DFT results

compound, space group, functional, remark, magnetic moment per atom [μB per atom]
K₂Ge₄O₉, No. 176, r2SCAN meta-GGA, -, 0.00
ZrRuP, Pnma, r2SCAN meta-GGA, -, 0.00
LuIr2Al, Fm-3m, r2SCAN meta-GGA, -, 0.00
CeRuGa, C2/m, r2SCAN meta-GGA, -, 0.00
MnFe₂S₄, No. 82, r2SCAN meta-GGA, -, 0.71
Cs₂PdF₄, No. 12, r2SCAN meta-GGA, -, 0.00
KIrIn₂, No. 63, r2SCAN meta-GGA, -, 0.00
NaGd3As2S2, R-3m, r2SCAN+rVV10, the magnetic order is undecided, 0.00